DFT results

Q: What does RPBE give for Mo at the Σ5 symmetric tilt grain boundary on the (210) plane with [001] tilt axis in fcc Ir (one solute per 0.83 nm² of boundary area) (remark: the same calculation in r2SCAN missed its lab check)?
A: The min E_seg vs. substitutional solute in bulk Ir (E_seg < 0: segregation favored) is -0.08 eV.

Q: What does DFT (r2SCAN) give for P at the Ir(111)/β-Si3N4(0001) coincidence interface (Ir-site substitutional solute 0.4 Å off the interface plane, 1 solute per 1.60 nm², 25:3 surface-cell ratio, 30° in-plane rotation, Si3N4 under 3.2% and 3.2% strain) (remark: not checked against measurements; an idealized interface, with no sites tried inside the Si3N4)?
A: The impurity segregation energy with respect to the substitutional position in bulk Ir (negative = attractive) is -1.98 eV.

Q: What does DFT (r2SCAN) give for Al at the Ir(111)/TaN(0001) coincidence interface with Ta-terminated WC-type TaN (area per solute 1.02 nm², supercell with 16:13 surface cells, rotation angle 13.9°, in-plane strains in TaN of 2.7% and 2.7%) (remark: not checked against measurements; an idealized interface, with no sites tried inside the TaN)?
A: The min E_seg vs. substitutional solute in bulk Ir (E_seg < 0: segregation favored) is -0.07 eV.

Task: estimate the DFT (r2SCAN) result for Si at the coincidence interface of Ir(111) with N-terminated TiN(111) (substituting for Ir 0.8 Å from the interface plane, one solute atom per 1.02 nm², matched at 16:13 surface cells, rotated by 13.9°, TiN strained by 0.8% and 0.8%) (remark: not checked against measurements; an idealized interface, with no sites tried inside the TiN).
Answer: impurity segregation energy with respect to the substitutional position in bulk Ir (negative = attractive) -1.08 eV

Task: estimate the RPBE result for Cl segregant at the O-terminated Ir(111)/SiO2(0001) coincidence interface (SiO2 as α-quartz) (area per solute 0.83 nm², supercell with 13:4 surface cells, rotation angle 13.9°, in-plane strains in SiO2 of -0.4% and -0.4%) (remark: not checked against measurements; an idealized interface, with no sites tried inside the SiO2; the partner has distorted).
Answer: min E_seg vs. substitutional solute in bulk Ir (E_seg < 0: segregation favored) -4.00 eV